First-principles data

r2SCAN predicts that NaYS2 in R-3m (evaluated at temperature T = 300 K) has a median speed (heat carriers along the worst direction) of 1.9 km/s and a median lifetime (heat carriers along the worst direction) of 12 ps.

r2SCAN gives CdSiAsP in Cc (evaluated at temperature T = 300 K) a lattice thermal conductivity (a) of 10 W/(m K), a lattice thermal conductivity (b) of 8.6 W/(m K) and a lattice thermal conductivity (c) of 10 W/(m K).

r2SCAN predicts that MoO3 in P63 (at 600 K) has a frequency below which heat is carried in 100 nm grains (50%) of 89 cm-1 and a frequency below which heat is carried in 100 nm grains (90%) of 280 cm-1.

r2SCAN gives K2Ge(IO3)6 in R-3 a rms displacement at 298 K (O, c) of 0.122 Å and a rms displacement at 298 K (O, perpendicular to c) of 0.121 Å.

r2SCAN+rVV10 gives Ag3PSe4 in I-42m (remark: has imaginary modes; without LO-TO splitting) a highest zone-center phonon of 381 cm⁻¹.

r2SCAN+rVV10 gives Cs2PdI6 in Fm-3m (remark: may be too low, without LO-TO splitting) a highest phonon frequency of 199 cm-1.

r2SCAN + SOC predicts that holes in Sm4O4Se3 in Amm2 has a Seebeck coefficient at 300 K (doping 1e+18 per cm³) of 552 μV/K, a Seebeck coefficient at 300 K (doping 1e+19 per cm³) of 360 μV/K, a Seebeck coefficient at 300 K (doping 1e+20 per cm³) of 212 μV/K and a Seebeck coefficient at 300 K (doping 1e+21 per cm³) of 83 μV/K.

r2SCAN+U gives Ni4Nb2O9 in Pbcn a formation energy of -2.1 eV per atom.

r2SCAN predicts that Co4Ga3Al in P4/mmm has a rms displacement along one axis at 0 K (Co) of 0.039 Å, a rms displacement along one axis at 0 K (Ga) of 0.037 Å and a rms displacement along one axis at 0 K (Al) of 0.046 Å.

r2SCAN + SOC predicts that holes in Ba2ZnTeO6 in Fm-3m has a Seebeck coefficient at 300 K (doping 1e+18 per cm³) of 745 μV/K, a Seebeck coefficient at 300 K (doping 1e+19 per cm³) of 546 μV/K, a Seebeck coefficient at 300 K (doping 1e+20 per cm³) of 350 μV/K and a Seebeck coefficient at 300 K (doping 1e+21 per cm³) of 162 μV/K.

r2SCAN predicts that InSbO4 in P2_1/c (evaluated at temperature T = 300 K) has a frequency below which heat is carried in 100 nm grains (50%) of 119 cm-1 and a frequency below which heat is carried in 100 nm grains (90%) of 242 cm-1.

r2SCAN gives Sc4Bi3Te in Cmmm a superconducting temperature at other mu star (0.10) of 0.00 K and a superconducting temperature at other mu star (0.16) of 0.00 K.

r2SCAN+rVV10 gives AgCuIn2Se4 in I-4 a rms displacement at 298 K (Ag, c) of 0.171 Å, a rms displacement at 298 K (Ag, perpendicular to c) of 0.180 Å, a rms displacement at 298 K (Cu, c) of 0.152 Å, a rms displacement at 298 K (Cu, perpendicular to c) of 0.154 Å, a rms displacement at 298 K (In, c) of 0.120 Å and a rms displacement at 298 K (In, perpendicular to c) of 0.124 Å.

PBEsol + SOC predicts that Heusler MgNi2Sb has an electron phonon coupling lambda of 0.54, a three lowest branches share of lambda of 69 %, a superconducting temperature of 1.0 K, a superconducting temperature anisotropic of 1.5 K, a superconducting temperature by McMillan's formula of 1.1 K and a superconducting temperature by Allen and Dynes formula of 1.2 K.

r2SCAN + SOC gives electrons in MgZrPt2Sb2 in I-42d (remark: The undoped crystal's own electrons and holes change the coefficient by 10 μV/K or more up to 10¹⁸ per cm³ at 600 K and up to 10¹⁹ at 900 K, and the second set's often at heavier doping and lower temperature too. Those values, of which some even have their sign reversed, hang on the gap, and on giving electrons and holes the same relaxation time. HSE06 gives these bands a gap of 0.46 eV) a Seebeck coefficient at 300 K (doping 1e+18 per cm³) of -232 μV/K, a Seebeck coefficient at 300 K (doping 1e+19 per cm³) of -97 μV/K, a Seebeck coefficient at 300 K (doping 1e+20 per cm³) of -50 μV/K and a Seebeck coefficient at 300 K (doping 1e+21 per cm³) of -59 μV/K.

r2SCAN predicts that CaNb2O6 in Pbcn (evaluated at temperature T = 300 K) has a cubic forces at classical thermal displacements percent of harmonic of 15, a four phonon percent of heat carrying phonons scattering of 7 and a tunnelling percent of conductivity of 14.